the study of doping limits (r2SCAN+rVV10, against HSE06's band edges) gives AgAlTeS (space group Cc) an n-type Fermi-level limit below E_C of 1.15 eV and a p-type pinning energy relative to the VBM of 0.14 eV.